Relaxed structures from a DFT study of CCHN adsorbed on Co/Si-terminated CoSi2(110)

They can include metastable forms and reference structures, such as a clean host or a free molecule. Learned potentials proposed many of the starting structures, and made any amorphous part.

A slab (C2Co30HNSi60), relaxed in rev-vdW-DF2 with the first 54 atoms held:
94
Lattice="11.3475 0 0 -3.7825 10.6985 0 0 0 22.5" pbc="T T F"
Co 0 0 6
Si 6.935 0.446 6
Si 9.456 1.337 6
Co 5.043 1.783 6
Si 0.63 2.229 6
Si 3.152 3.12 6
Co -1.261 3.566 6
Si 5.674 4.012 6
Si 8.195 4.904 6
Co 3.783 5.349 6
Si -0.63 5.795 6
Si 1.891 6.687 6
Co -2.522 7.132 6
Si 4.413 7.578 6
Si 6.935 8.47 6
Co 2.522 8.915 6
Si -1.891 9.361 6
Si 0.63 10.253 6
Si 1.261 0.446 7.891
Co 8.195 0.892 7.891
Si 3.783 1.337 7.891
Si 6.304 2.229 7.891
Co 1.891 2.675 7.891
Si 8.826 3.12 7.891
Si 0 4.012 7.891
Co 6.935 4.458 7.891
Si 2.522 4.904 7.891
Si 5.043 5.795 7.891
Co 0.63 6.241 7.891
Si 7.565 6.687 7.891
Si -1.261 7.578 7.891
Co 5.674 8.024 7.891
Si 1.261 8.47 7.891
Si 3.782 9.361 7.891
Co -0.63 9.807 7.891
Si 6.304 10.253 7.891
Co 0 0 9.783
Si 6.935 0.446 9.783
Si 9.456 1.337 9.783
Co 5.043 1.783 9.783
Si 0.63 2.229 9.783
Si 3.152 3.12 9.783
Co -1.261 3.566 9.783
Si 5.674 4.012 9.783
Si 8.195 4.904 9.783
Co 3.783 5.349 9.783
Si -0.63 5.795 9.783
Si 1.891 6.687 9.783
Co -2.522 7.132 9.783
Si 4.413 7.578 9.783
Si 6.935 8.47 9.783
Co 2.522 8.915 9.783
Si -1.891 9.361 9.783
Si 0.63 10.253 9.783
Co 1.89 2.685 11.608
Co 0.614 6.23 11.626
Co -0.616 9.799 11.616
Si 1.269 0.446 11.68
Co 8.193 0.865 11.663
Si 3.763 1.329 11.663
Si 6.297 2.211 11.715
Si 8.836 3.109 11.697
Si -0.015 4.001 11.694
Co 6.957 4.468 11.708
Si 2.519 4.911 11.696
Si 5.025 5.798 11.692
Si 7.564 6.706 11.665
Si -1.264 7.571 11.683
Co 5.667 8.021 11.658
Si 1.258 8.455 11.684
Si 3.762 9.346 11.719
Si 6.318 10.238 11.7
Si 5.559 3.99 13.445
Si 9.532 1.276 13.536
Co 4.934 1.769 13.52
Si 0.676 2.237 13.544
Co -2.519 7.131 13.532
Si 4.388 7.577 13.509
Si 6.972 8.483 13.524
Si -1.848 9.343 13.533
Co -3.72 10.69 13.545
Si 6.847 0.41 13.56
Si 3.06 3.121 13.574
Co 10.103 3.485 13.599
Co 3.738 5.362 13.578
Si -0.634 5.765 13.552
Si 1.789 6.641 13.57
Co 2.469 8.857 13.558
Si 0.58 10.221 13.593
Si 8.127 4.974 13.728
N 8.115 1.143 14.657
C 8.571 3.473 14.7
C 7.8 2.406 15.112
H 6.896 2.517 15.728

A slab (C2Co30HNSi60), relaxed in rev-vdW-DF2 with the first 54 atoms held:
94
Lattice="11.3475 0 0 -3.7825 10.6985 0 0 0 22.5" pbc="T T F"
Co 0 0 6
Si 6.935 0.446 6
Si 9.456 1.337 6
Co 5.043 1.783 6
Si 0.63 2.229 6
Si 3.152 3.12 6
Co -1.261 3.566 6
Si 5.674 4.012 6
Si 8.195 4.904 6
Co 3.783 5.349 6
Si -0.63 5.795 6
Si 1.891 6.687 6
Co -2.522 7.132 6
Si 4.413 7.578 6
Si 6.935 8.47 6
Co 2.522 8.915 6
Si -1.891 9.361 6
Si 0.63 10.253 6
Si 1.261 0.446 7.891
Co 8.195 0.892 7.891
Si 3.783 1.337 7.891
Si 6.304 2.229 7.891
Co 1.891 2.675 7.891
Si 8.826 3.12 7.891
Si 0 4.012 7.891
Co 6.935 4.458 7.891
Si 2.522 4.904 7.891
Si 5.043 5.795 7.891
Co 0.63 6.241 7.891
Si 7.565 6.687 7.891
Si -1.261 7.578 7.891
Co 5.674 8.024 7.891
Si 1.261 8.47 7.891
Si 3.782 9.361 7.891
Co -0.63 9.807 7.891
Si 6.304 10.253 7.891
Co 0 0 9.783
Si 6.935 0.446 9.783
Si 9.456 1.337 9.783
Co 5.043 1.783 9.783
Si 0.63 2.229 9.783
Si 3.152 3.12 9.783
Co -1.261 3.566 9.783
Si 5.674 4.012 9.783
Si 8.195 4.904 9.783
Co 3.783 5.349 9.783
Si -0.63 5.795 9.783
Si 1.891 6.687 9.783
Co -2.522 7.132 9.783
Si 4.413 7.578 9.783
Si 6.935 8.47 9.783
Co 2.522 8.915 9.783
Si -1.891 9.361 9.783
Si 0.63 10.253 9.783
Co 8.187 0.899 11.612
Si 6.336 2.263 11.624
Co 6.891 4.49 11.615
Co 0.625 6.223 11.603
Co 5.714 8.053 11.607
Si 1.247 0.454 11.671
Si 3.824 1.362 11.702
Co 1.925 2.676 11.712
Si 8.791 3.148 11.676
Si -0.026 4.017 11.715
Si 2.531 4.923 11.735
Si 5.035 5.846 11.688
Si 7.581 6.706 11.701
Si -1.253 7.549 11.67
Si 1.287 8.43 11.687
Si 3.814 9.35 11.677
Si 6.316 10.284 11.697
Co -0.632 9.807 11.757
Si 0.882 10.253 13.419
Si 9.406 1.349 13.536
Co 5.214 1.826 13.474
Si 0.438 2.342 13.543
Co 9.946 3.638 13.546
Co 11.309 0.086 13.572
Si 7.033 0.355 13.588
Si 3.335 3.301 13.6
Si 5.68 4.147 13.639
Si 8.059 4.938 13.573
Co 3.773 5.611 13.564
Si -0.616 5.817 13.57
Si 1.707 6.626 13.598
Co -2.501 7.131 13.551
Si 6.974 8.498 13.576
Co 2.646 8.746 13.551
Si 4.709 7.714 13.668
Si -1.855 9.292 13.659
C 2.032 2.33 14.496
N -2.26 10.682 14.668
C 2.332 1.03 14.936
H 3.282 0.813 15.452

A slab (C2Co30HNSi60), relaxed in rev-vdW-DF2 with the first 54 atoms held:
94
Lattice="11.3475 0 0 -3.7825 10.6985 0 0 0 22.5" pbc="T T F"
Co 0 0 6
Si 6.935 0.446 6
Si 9.456 1.337 6
Co 5.043 1.783 6
Si 0.63 2.229 6
Si 3.152 3.12 6
Co -1.261 3.566 6
Si 5.674 4.012 6
Si 8.195 4.904 6
Co 3.783 5.349 6
Si -0.63 5.795 6
Si 1.891 6.687 6
Co -2.522 7.132 6
Si 4.413 7.578 6
Si 6.935 8.47 6
Co 2.522 8.915 6
Si -1.891 9.361 6
Si 0.63 10.253 6
Si 1.261 0.446 7.891
Co 8.195 0.892 7.891
Si 3.783 1.337 7.891
Si 6.304 2.229 7.891
Co 1.891 2.675 7.891
Si 8.826 3.12 7.891
Si 0 4.012 7.891
Co 6.935 4.458 7.891
Si 2.522 4.904 7.891
Si 5.043 5.795 7.891
Co 0.63 6.241 7.891
Si 7.565 6.687 7.891
Si -1.261 7.578 7.891
Co 5.674 8.024 7.891
Si 1.261 8.47 7.891
Si 3.782 9.361 7.891
Co -0.63 9.807 7.891
Si 6.304 10.253 7.891
Co 0 0 9.783
Si 6.935 0.446 9.783
Si 9.456 1.337 9.783
Co 5.043 1.783 9.783
Si 0.63 2.229 9.783
Si 3.152 3.12 9.783
Co -1.261 3.566 9.783
Si 5.674 4.012 9.783
Si 8.195 4.904 9.783
Co 3.783 5.349 9.783
Si -0.63 5.795 9.783
Si 1.891 6.687 9.783
Co -2.522 7.132 9.783
Si 4.413 7.578 9.783
Si 6.935 8.47 9.783
Co 2.522 8.915 9.783
Si -1.891 9.361 9.783
Si 0.63 10.253 9.783
Co 8.205 0.884 11.612
Co 6.894 4.429 11.607
Co 0.636 6.259 11.603
Co 5.718 7.991 11.615
Si 6.272 10.219 11.624
Si 1.22 0.421 11.701
Si 3.796 1.329 11.671
Si 6.292 2.197 11.697
Si 8.794 3.132 11.677
Si -0.026 4.053 11.688
Si 2.513 4.933 11.669
Si 5.028 5.776 11.7
Si 7.573 6.635 11.688
Si -1.27 7.558 11.736
Si 1.287 8.465 11.715
Si 3.817 9.334 11.676
Co -0.664 9.805 11.711
Co 1.892 2.674 11.756
Si 0.38 2.23 13.42
Si 6.984 0.434 13.536
Co 2.662 8.844 13.546
Si 0.822 10.139 13.543
Co 7.395 10.655 13.473
Si 9.358 1.429 13.588
Co 5.08 1.696 13.573
Co 9.962 3.737 13.551
Si 5.633 3.981 13.575
Co 3.762 5.349 13.55
Si -0.444 5.856 13.601
Si 1.878 6.665 13.569
Co 8.835 6.868 13.563
Si 4.548 7.542 13.573
Si 6.927 8.332 13.64
Si -2.075 9.179 13.598
Si 3.112 3.189 13.66
Si 7.897 4.766 13.671
C -0.773 10.15 14.494
N 3.517 1.798 14.666
C 2.708 0.751 14.933
H 1.756 0.969 15.444

A slab (C2Co30HNSi60), relaxed in rev-vdW-DF2 with the first 54 atoms held:
94
Lattice="11.3475 0 0 -3.7825 10.6985 0 0 0 22.5" pbc="T T F"
Co 0 0 6
Si 6.935 0.446 6
Si 9.456 1.337 6
Co 5.043 1.783 6
Si 0.63 2.229 6
Si 3.152 3.12 6
Co -1.261 3.566 6
Si 5.674 4.012 6
Si 8.195 4.904 6
Co 3.783 5.349 6
Si -0.63 5.795 6
Si 1.891 6.687 6
Co -2.522 7.132 6
Si 4.413 7.578 6
Si 6.935 8.47 6
Co 2.522 8.915 6
Si -1.891 9.361 6
Si 0.63 10.253 6
Si 1.261 0.446 7.891
Co 8.195 0.892 7.891
Si 3.783 1.337 7.891
Si 6.304 2.229 7.891
Co 1.891 2.675 7.891
Si 8.826 3.12 7.891
Si 0 4.012 7.891
Co 6.935 4.458 7.891
Si 2.522 4.904 7.891
Si 5.043 5.795 7.891
Co 0.63 6.241 7.891
Si 7.565 6.687 7.891
Si -1.261 7.578 7.891
Co 5.674 8.024 7.891
Si 1.261 8.47 7.891
Si 3.782 9.361 7.891
Co -0.63 9.807 7.891
Si 6.304 10.253 7.891
Co 0 0 9.783
Si 6.935 0.446 9.783
Si 9.456 1.337 9.783
Co 5.043 1.783 9.783
Si 0.63 2.229 9.783
Si 3.152 3.12 9.783
Co -1.261 3.566 9.783
Si 5.674 4.012 9.783
Si 8.195 4.904 9.783
Co 3.783 5.349 9.783
Si -0.63 5.795 9.783
Si 1.891 6.687 9.783
Co -2.522 7.132 9.783
Si 4.413 7.578 9.783
Si 6.935 8.47 9.783
Co 2.522 8.915 9.783
Si -1.891 9.361 9.783
Si 0.63 10.253 9.783
Co 1.92 2.71 11.626
Si 8.834 3.09 11.649
Co 0.586 6.258 11.631
Co -0.634 9.801 11.603
Si 1.269 0.468 11.681
Co 8.195 0.865 11.68
Si 3.774 1.328 11.67
Si 6.305 2.208 11.658
Si 0.006 4.024 11.672
Co 6.939 4.46 11.722
Si 2.519 4.951 11.721
Si 5.009 5.775 11.698
Si 7.601 6.686 11.703
Co 5.69 7.99 11.689
Si 1.263 8.476 11.697
Si 3.762 9.347 11.678
Si 6.326 10.272 11.672
Si -1.315 7.59 11.755
Si 6.849 0.422 13.493
Si 9.524 1.38 13.491
Co 4.999 1.766 13.512
Si 0.674 2.281 13.534
Co -1.243 3.585 13.511
Si 4.379 7.648 13.499
Si 6.938 8.607 13.464
Si -1.816 9.412 13.546
Co 0.04 0.043 13.566
Si 3.126 3.158 13.565
Si 5.653 3.918 13.573
Si 8.246 4.846 13.581
Si -0.633 5.823 13.575
Si 1.787 6.67 13.558
Co 2.507 8.892 13.578
Si 0.582 10.236 13.557
Co 3.759 5.468 13.705
Co 8.752 7.239 13.71
C 5.371 5.384 14.683
N 7.721 6.032 14.788
C 6.41 6.206 15.124
H 6.197 7.072 15.774
